Computed values

We ran r²SCAN on tetragonal ZnCuO2 (zinc copper oxide) [P4/mmm] and found that its density of states at the Fermi energy is 0.363 states/eV per atom and its ⟨vF⟩ is 4.677 10⁵ m/s. We ran PBEsol on Cs2GeSnI6 [P4/m] and found that its formation energy from the elements is -1.07 eV atom⁻¹.